Computed values

tetragonal WMo$_2$ in I4/mmm, #139 | r2SCAN | resistivity times mean free path along worst axis 7.85 ×10⁻¹⁶ Ω m²
orthorhombic YFeRu in Imma, #74 | r2SCAN | mean Bader charge (Y) 1.52 e | mean Bader charge (Fe) -0.27 e | mean Bader charge (Ru) -1.25 e